First-principles data

| Formula | Symmetry | Case | Functional | Remark | Result |
|---|---|---|---|---|---|
| La2PtAs2 | P6_3/mmc | under biaxial strain of +3% in the (0001) plane, other dimensions fixed | PET-OMAD-S (machine-learned potential) | - | energy relative to the unstrained cell 29.43 meV/atom; mean in-plane stress, positive in tension 6.023 GPa |
| CsMg2Cd2As3 | P-4m2 | - | GGA-PBEsol | - | bulk modulus 30 GPa |
| ordered Si0.5Ge0.4Sn0.1 | Imm2 | [001] axis strained uniaxially by -1.2% | HSE | - | volume 22.3 Å³/atom |
| copper monosulfide | C2/c | - | r²SCAN | - | elastic Debye temperature 271.6 K |
| Ti4CoNiAl5 | Pm | -3% biaxial strain parallel to (010) | GGA-PBEsol | - | density of states within about 0.4 eV of the Fermi level 0.595 states/eV per atom; energy relative to the unstrained cell 21.80 meV/atom; mean in-plane stress, positive in tension -7.805 GPa |
| CaTl2Bi2 | I4/mmm | - | LDA | doubtful: it includes the strain energy of another functional's geometry | energy of formation -0.24 eV/atom |
| barium lutetium tantalate | P4/mmm | - | MACE-MPA-0 (machine-learned potential) | - | shear modulus (Hill average) 82.89 GPa; Young's modulus (Hill average) 207.3 GPa; elastic constant C11 283.0 GPa; elastic constant C12 81.23 GPa; elastic constant C13 69.34 GPa; elastic constant C33 243.3 GPa |
| K4ThS4 | C2/m | - | r²SCAN | - | mean electron mass 0.68 m_e |
| Ga7P2As4Sb | R3m | at 4 GPa | r²SCAN | - | calculated smallest direct gap 0.301 eV |
| PtNi3Ge4 | Pm | +1.5% uniaxial strain along [010] | GGA-PBEsol | - | volume 14.0 Å³/atom |
| B1 yttrium monoselenide | - | [001] axis strained uniaxially by +0.8% | r²SCAN | - | density of states within about 0.2 eV of the Fermi level 0.495 states/eV per atom; mean Fermi velocity 8.473 10⁵ m/s; energy relative to the unstrained cell 0.889 meV/atom; uniaxial stress, positive in tension 1.484 GPa |
| Ni3PdPt4Sn4 | Cm | - | GGA-PBEsol | - | energy of formation -0.31 eV/atom |
| Fe3Ni5 | R-3m | - | PET-OMat-S (machine-learned potential) | - | shear modulus (Hill average) 79.25 GPa; Young's modulus (Hill average) 205.2 GPa; elastic constant C11 290.6 GPa; elastic constant C12 124.8 GPa; elastic constant C13 79.16 GPa; elastic constant C33 351.2 GPa |
| ordered Sr0.5Ca0.5Ti2O5 | P1 | - | HSE12 | - | calculated band gap 5.16 eV |
| Pd3Au8 | C2/m | - | LAK | doubtful: it includes the strain energy of another functional's geometry | energy of formation -0.06 eV/atom |
| NbW4Cr5 | P4/mmm | - | GGA-PBEsol | - | volume 13.6 Å³/atom |